Computed values

| compound | space group | case | functional | remark | E_form [eV] |
|---|---|---|---|---|---|
| hexagonal diamond silicon | P63/mmc | neutral Li interstitial (Li_i), 48-atom cell, from the pure elements | WC | doubtful: it includes the strain energy of another functional's geometry | 0.20 |
| Mg2AsI | P3m1 | neutral Mg interstitial, 36-atom cell, from the pure elements | LDA | doubtful: it includes the strain energy of another functional's geometry | 2.14 |